Simulation summary

According to DFT-HSE06, monoclinic Co2(SeO3)Cl2 [P2_1/m, #11] has a computed minimum direct energy gap of 4.11 eV. According to DFT-HSE06, rhombohedral CsNa2TlCl6 [R3, #146] has a computed minimum direct energy gap of 3.41 eV, a computed fundamental gap including spin–orbit effects of 3.36 eV and a computed Eg^dir (with SOC) of 3.37 eV. According to DFT-HSE06, AgIrF5 [C2/c] has a computed minimum direct energy gap of 1.97 eV. At the r²SCAN+rVV10 level, Sr3US6 [R-3c] shows a computed minimum direct energy gap of 1.02 eV and a computed fundamental gap including spin–orbit effects of 0.88 eV. At the DFT-HSE06 level, rhombohedral Ba6W2ON6 [R-3, #148] shows a computed minimum direct energy gap of 1.78 eV, a computed fundamental gap including spin–orbit effects of 1.56 eV and a computed Eg^dir (with SOC) of 1.78 eV. According to DFT-HSE06, Cs2Pb2NpS6 [C2/m] has a computed minimum direct energy gap of 1.46 eV. According to DFT-HSE06, tetragonal Ta4Co5Sb5 [I-4, #82] has a computed minimum direct energy gap of 1.87 eV, a computed fundamental gap including spin–orbit effects of 1.51 eV and a computed Eg^dir (with SOC) of 1.85 eV. According to DFT-HSE06, Rb2Cu2USe4 [C2/m] has a computed minimum direct energy gap of 1.73 eV. According to DFT-HSE06, trigonal FrRbAg2Te2 [P-3m1, #164] has a computed minimum direct energy gap of 1.30 eV, a computed fundamental gap including spin–orbit effects of 1.09 eV and a computed Eg^dir (with SOC) of 1.09 eV. At the r²SCAN+rVV10 level, IrAsCl2 [P3m1] shows a computed minimum direct energy gap of 2.34 eV and a computed fundamental gap including spin–orbit effects of 1.88 eV. According to r²SCAN+U, monoclinic Sr2CoRuO6 [C2/m, #12] has a computed minimum direct energy gap of 0.71 eV. At the DFT-HSE06 level, cubic K2TaSbO6 [Fm-3m, #225] shows a computed minimum direct energy gap of 4.48 eV, a computed fundamental gap including spin–orbit effects of 4.43 eV and a computed Eg^dir (with SOC) of 4.47 eV. At the DFT-r2SCAN level, monoclinic BaCa2F8 [C2/m, #12] shows a computed minimum direct energy gap of 1.41 eV. At the DFT-HSE06 level, triclinic LiSmW2O8 [P-1, #2] (remark: 4f levels left out) shows a computed minimum direct energy gap of 5.09 eV, a computed fundamental gap including spin–orbit effects of 4.91 eV and a computed Eg^dir (with SOC) of 5.03 eV. At the DFT-HSE06 level, orthorhombic CsAuThSe3 [Cmcm, #63] shows a computed minimum direct energy gap of 2.50 eV, a computed fundamental gap including spin–orbit effects of 2.42 eV and a computed Eg^dir (with SOC) of 2.47 eV. According to DFT-HSE06, monoclinic GaTiSnCl6 [C2, #5] has a computed minimum direct energy gap of 2.52 eV and a computed fundamental gap including spin–orbit effects of 2.42 eV. At the GW (G0W0@HSE06) level, monoclinic ZnSnSbAs [Cc, #9] shows a computed minimum direct energy gap of 0.59 eV, a quasiparticle weight at the valence band maximum of 0.76, a Z factor at the conduction band edge of 0.77, a computed fundamental gap including spin–orbit effects of 0.50 eV and a computed Eg^dir (with SOC) of 0.50 eV. According to DFT-HSE06, triclinic C16H21AlClN [P-1, #2] has a computed minimum direct energy gap of 5.25 eV and a computed fundamental gap including spin–orbit effects of 5.13 eV. According to DFT-HSE06, trigonal Cs3Li2PuCl9 [P-3m1, #164] has a computed minimum direct energy gap of 2.05 eV. According to DFT-HSE06, monoclinic Sr2Sb2O2Te3 [C2/m, #12] has a computed minimum direct energy gap of 0.96 eV, a computed fundamental gap including spin–orbit effects of 0.50 eV and a computed Eg^dir (with SOC) of 0.78 eV. According to DFT-HSE06, orthorhombic AlVO4 [Pnc2, #30] has a computed minimum direct energy gap of 3.31 eV and a computed fundamental gap including spin–orbit effects of 3.25 eV. At the DFT-HSE06 level, orthorhombic Cs2LiH3 [Cmcm, #63] shows a computed minimum direct energy gap of 4.07 eV and a computed fundamental gap including spin–orbit effects of 4.02 eV. At the r²SCAN+rVV10 level, Zn3PBr2F [Pm] shows a computed minimum direct energy gap of 2.16 eV. At the DFT-r2SCAN level, cubic EuGaF6 [Fm-3m, #225] shows a computed minimum direct energy gap of 0.87 eV.